Calculated properties

- Ni5ZnAl2 [Cmmm], neutral Ni vacancy (site 3 of 3), 32-atom cell, from the pure elements: PET-OMat-S (machine-learned potential) defect formation enthalpy ΔH$_{f}$ 1.51 eV
- Pt7PdGe3Si5 [Pm], neutral Pt vacancy (next to 1 Ge, 4 Pt and 5 Si), 32-atom cell, from the pure elements: vdW-DF3-opt1 (remark: doubtful: it includes the strain energy of another functional's geometry) defect formation enthalpy ΔH$_{f}$ 1.82 eV
- In5Sn2 [C2/m], neutral Sn vacancy, 28-atom cell, In-rich: r2SCAN+SOC (remark: doubtful: it includes the strain energy of another functional's geometry) defect formation enthalpy ΔH$_{f}$ 0.10 eV
- Co$_{2}$Se$_{3}$Ti [No. 11], neutral Li interstitial, 24-atom host supercell, chemical potentials taken from the elemental phases: SevenNet-l3i5 (machine-learned potential) (remark: doubtful: it includes the strain energy of another functional's geometry) defect formation enthalpy ΔH$_{f}$ -1.35 eV
- FeScZn$_{4}$ [No. 216], neutral antisite Zn on the Fe sublattice, 24-atom host supercell, chemical potentials taken from the elemental phases: DFT-LDA (remark: doubtful: it includes the strain energy of another functional's geometry) defect formation enthalpy ΔH$_{f}$ -0.37 eV
- Ca$_{2}$Cu$_{2}$Mg [No. 164], neutral H interstitial, 30-atom host supercell, chemical potentials taken from the elemental phases: GGA-PBEsol defect formation enthalpy ΔH$_{f}$ -0.63 eV
- AlCuPdRh [No. 216], neutral antisite Al on the Rh sublattice, 32-atom host supercell, chemical potentials taken from the elemental phases: N12 defect formation enthalpy ΔH$_{f}$ 1.00 eV
- Cd5ZnS4Se2 [P3m1], neutral S vacancy (site 4 of 4), 36-atom cell, from the pure elements: PET-OMat-S (machine-learned potential) defect formation enthalpy ΔH$_{f}$ 2.64 eV
- AlGa$_{5}$N$_{6}$ [No. 25], neutral Ga monovacancy (site 2 of 3), 48-atom host supercell, chemical potentials taken from the elemental phases: r2SCAN meta-GGA defect formation enthalpy ΔH$_{f}$ 7.42 eV
- AlIn$_{2}$P$_{3}$ [No. 4], neutral Al monovacancy, 24-atom host supercell, chemical potentials taken from the elemental phases: GGA-PBEsol defect formation enthalpy ΔH$_{f}$ 3.98 eV
- Ag$_{3}$Pt$_{2}$Sc$_{3}$ [No. 157], neutral N interstitial, 24-atom host supercell, chemical potentials taken from the elemental phases: GGA-PBEsol defect formation enthalpy ΔH$_{f}$ -0.32 eV
- KBa3Nb4O12 [P4/mmm], neutral Ba vacancy (site 3 of 3), 40-atom cell, from the pure elements: PET-OMAD-S (machine-learned potential) defect formation enthalpy ΔH$_{f}$ 3.31 eV
- ordered Ga$_{0.5}$Al$_{0.5}$As$_{0.5}$Sb$_{0.5}$ [No. 156], neutral Ga monovacancy, 36-atom host supercell, chemical potentials taken from the elemental phases: DFT-LDA (remark: doubtful: it includes the strain energy of another functional's geometry) defect formation enthalpy ΔH$_{f}$ 2.90 eV
- YPt2Cu [P4/mmm], neutral Cu-on-Y antisite, 32-atom cell, from the pure elements: HSE06 hybrid DFT (remark: doubtful: it includes the strain energy of another functional's geometry) defect formation enthalpy ΔH$_{f}$ 2.87 eV
- Co2Al3Si [Fd-3m], neutral C interstitial, 24-atom cell, from the pure elements: PET-MAD-S 1.6 (machine-learned potential) defect formation enthalpy ΔH$_{f}$ 2.47 eV
- AsTe$_{2}$ [No. 4], neutral As monovacancy (site 1 of 2), supercell of 36 atoms, under arsenic-rich conditions: PBEsol+D3 (remark: doubtful: it includes the strain energy of another functional's geometry) defect formation enthalpy ΔH$_{f}$ 1.19 eV
- ordered Ga$_{0.875}$Al$_{0.125}$Te$_{0.125}$Se$_{0.875}$ [No. 156], neutral antisite Te on the Se sublattice (site 7 of 7), 48-atom host supercell, chemical potentials taken from the elemental phases: DFT-LDA (remark: doubtful: it includes the strain energy of another functional's geometry) defect formation enthalpy ΔH$_{f}$ 0.58 eV
- ordered Sc$_{7}$Hf$_{0.5}$Ti$_{0.5}$ [No. 38], neutral Hf interstitial, 32-atom host supercell, chemical potentials taken from the elemental phases: r2SCAN+SOC defect formation enthalpy ΔH$_{f}$ 1.76 eV
- Cs2KMoF6 [Fm-3m], neutral Cs vacancy, 30-atom cell, from the pure elements: GGA-PBEsol defect formation enthalpy ΔH$_{f}$ 2.06 eV
- S$_{6}$SnTiZr, neutral antisite Zr on the Sn sublattice in a sheet, 36-atom host supercell, chemical potentials taken from the elemental phases: DFT-LDA (remark: doubtful: it includes the strain energy of another functional's geometry) defect formation enthalpy ΔH$_{f}$ -4.27 eV
- AgF$_{6}$PdRb$_{2}$ [No. 139], neutral Rb monovacancy, 30-atom host supercell, chemical potentials taken from the elemental phases: HSE06 hybrid DFT (remark: doubtful: it includes the strain energy of another functional's geometry) defect formation enthalpy ΔH$_{f}$ 3.42 eV
- ordered GaP$_{0.125}$As$_{0.5}$Sb$_{0.375}$ [No. 160], neutral As interstitial, 48-atom host supercell, chemical potentials taken from the elemental phases: r2SCAN meta-GGA defect formation enthalpy ΔH$_{f}$ 3.00 eV
- LuO$_{3}$Y [No. 161], neutral Lu monovacancy, 30-atom host supercell, chemical potentials taken from the elemental phases: r2SCAN+rVV10 defect formation enthalpy ΔH$_{f}$ 14.34 eV
- KLiHgF6 [P312], neutral He interstitial, 27-atom cell, from the pure elements: DFT-LDA (remark: doubtful: it includes the strain energy of another functional's geometry) defect formation enthalpy ΔH$_{f}$ 0.02 eV
- NTaW [No. 157], neutral N monovacancy (site 2 of 2), 27-atom host supercell, chemical potentials taken from the elemental phases: optB88-vdW (remark: doubtful: it includes the strain energy of another functional's geometry) defect formation enthalpy ΔH$_{f}$ 2.32 eV
- ordered Sn$_{0.2}$Ge$_{0.4}$Si$_{0.4}$ [No. 44], neutral antisite Ge on the Sn sublattice (site 2 of 2), 30-atom host supercell, chemical potentials taken from the elemental phases: GGA-PBEsol defect formation enthalpy ΔH$_{f}$ -0.24 eV
- Cu2ZnSnSeTe3 [Cm], neutral Sn vacancy, 32-atom cell, from the pure elements: GGA-PBEsol defect formation enthalpy ΔH$_{f}$ 2.08 eV
- PbSe$_{4}$Sn$_{3}$ [No. 65], neutral antisite Pb on the Sn sublattice (site 1 of 2), 32-atom host supercell, chemical potentials taken from the elemental phases: DFT-LDA (remark: doubtful: it includes the strain energy of another functional's geometry) defect formation enthalpy ΔH$_{f}$ -0.26 eV
- GeIn$_{2}$MgO$_{6}$ [No. 146], neutral antisite In on the Mg sublattice, 40-atom host supercell, chemical potentials taken from the elemental phases: SCAN (remark: doubtful: it includes the strain energy of another functional's geometry) defect formation enthalpy ΔH$_{f}$ 4.51 eV
- Ti3CAsN [P-3m1], neutral Ti vacancy (next to 3 C), 48-atom cell, from the pure elements: BEEF-vdW (remark: doubtful: it includes the strain energy of another functional's geometry) defect formation enthalpy ΔH$_{f}$ 4.79 eV
- Ge$_{3}$NiPt$_{5}$ [No. 8], neutral antisite Ge on the Pt sublattice (site 3 of 3), 27-atom host supercell, chemical potentials taken from the elemental phases: mBEEF (remark: doubtful: it includes the strain energy of another functional's geometry) defect formation enthalpy ΔH$_{f}$ 1.49 eV
- AlCZr$_{3}$ [No. 63], neutral C interstitial, 30-atom host supercell, chemical potentials taken from the elemental phases: optB88-vdW (remark: doubtful: it includes the strain energy of another functional's geometry) defect formation enthalpy ΔH$_{f}$ -0.40 eV